Calculated properties

When MnNi5 (131) in Cmmm is calculated with PET-MAD, on structures that it relaxed and DFT didn't (remark: on (131), next to Mn and Ni), the barrier to splitting adsorbed CO by a learned potential, which relaxed the structures is 2.12 eV, the transition-state energy for splitting CO by a learned potential, which relaxed the structures is -0.27 eV and the energy of CO's fragments side by side by a learned potential, which relaxed the structures is -2.08 eV.